First-principles data

At the MACE-MPA-0 (machine-learned potential) level, SnCdCu2S2Te2 in C2, No. 5 shows a Debye temperature from elastic wave velocities of 197.4 K.
At the r2SCAN+SOC level, Ti4CN in I-4m2, No. 119 shows an atomic volume of 13.0 Å³ per atom.